Computed values

- monoclinic CaCl8Mg2Sn (space group P2/m): r²SCAN+rVV10 Vzz at the Ca nucleus -1.15 ×10²¹ V/m², Ca quadrupolar asymmetry parameter ηQ 0.40, magnitude of the Ca quadrupole coupling constant 1.14 MHz, highest NQR transition frequency for Ca 0.240 MHz, Vzz at the Mg nucleus 0.48 ×10²¹ V/m², Mg quadrupolar asymmetry parameter ηQ 0.09
- monoclinic F8K2NaPb (space group P2/m): r2SCAN 2p-projected electron count per F site in the occupied bands 5.6, DOS-weighted average of E − E_VBM over occupied F 2p states -1.05 eV